Calculated properties

At the EAM (force field) level, Al3Ni2 intermetallic (space group Cmmm) (remark: doubtful: it relaxed to a cell whose proportions differ from the given one's by over 8%) shows a min. optical phonon freq. at Γ (imag. as negative) of 49.51 cm-1.